Calculated properties

Formula & System & Theory & Remark & E$_{m}$ for migration 10 Å away from the lowest-energy site [eV] \\
\hline
extra In atom in amorphous SiOₓ with x = 1.75 & charge state +1, averaged over cells & DD-PBE0 on r2SCAN geometries & not checked against measurements; the glass is a bond-switching model & 1.07 \\
Ir_i in amorphous WO$_{3}$ & charge state +3, averaged over cells & DFT-r2SCAN & not checked against measurements; a learned potential made the glass; a saddle is unconfirmed; the glass settles at the lowest site, which raises the barrier; may be too low, as a lower state was found; a lower path may be missing & 3.65 \\
Ni_i in amorphous LaAlO$_{3}$ & charge state 0, averaged over cells & DD-PBE0 on r2SCAN geometries & not checked against measurements; a learned potential made the glass & 2.07 \\
an extra Ir atom in amorphous TiSi2O6 & charge +1, mean over cells & r2SCAN+rVV10 on r2SCAN geometries & not checked against measurements; a learned potential made the glass; a lower path may be missing & 2.19 \\